Computed values

crystal & system & method & remark & Cl 2p3/2 binding energy (referenced to the vacuum level of the adsorbate-free surface, calibrated to one measured line) [eV] \\
\hline
α-cristobalite SiO$_{2}$ (101) with silanol number α$_{OH}$ = 4.9 nm⁻² (single silanols) & Cl atom (in Cl3Si; bonded to Si; one of 3 alike) of the adsorbed product of the step O-SiMe3* + SiCl4 → O-SiCl3* + SiMe3Cl (earlier: SiMe3(NMe2) binds at O-H and loses NMe2 as HNMe2), coverage 0.61 × 10¹⁴ cm⁻² & PBEsol ΔSCF on r2SCAN+rVV10 geometries & its lab check passed, but had no case like this; the product may have lower forms & 206.18 \\
clean Si(100)-p(2×2) with buckled dimers & Cl atom (bonded to Si of the surface; one of 2 alike) of reacted HfCl4 (split into Cl2Hf (on Si) and 2 × Cl (on Si)), coverage 0.85 × 10¹⁴ cm⁻² & r2SCAN ΔSCF on r2SCAN+rVV10 geometries & its lab check passed, but had no case like this; other products may be lower & 203.92 \\